Computed values

crystal  space group  case  functional  remark  result
Al2PAs  R3m  +4.5% biaxial strain in the (0001) plane  PET-MAD-S 1.6 (machine-learned potential)  -  volume per atom 23.2 A^3/atom
trigonal Mg6S4SeTe  P3m1  -  SevenNet-0 (machine-learned potential)  -  formation energy from the elements -1.27 eV per atom
GeSi9  Imm2  -  PBEsol  -  volume per atom 20.3 A^3/atom
monoclinic CoMnO7V2  C2  uniaxial strain ∥ [010]: +3%, transverse dimensions constant  PBEsol  -  mean nearest-neighbor separation 1.788 Å; distance from oxygen to the closest atom in its first coordination shell 1.695 Å; maximum first-shell bond length around oxygen 2.231 Å
trigonal CdSe3Zn2  P3m1  -  Stillinger-Weber (force field)  -  volume per atom 24.3 A^3/atom
orthorhombic NbO6Pb2Sc  Pmm2  -  r2SCAN  doubtful  electron band mass 0.99 m0
cubic InN  -  -1.6% biaxial strain parallel to (001)  PBE  -  energy relative to the unstrained structure 3.468 meV/atom; average in-plane stress (tensile positive) -2.167 GPa
tetragonal ordered Zr0.5Hf0.5O2  I-4m2  -  PBEsol  -  bulk modulus K 190 GPa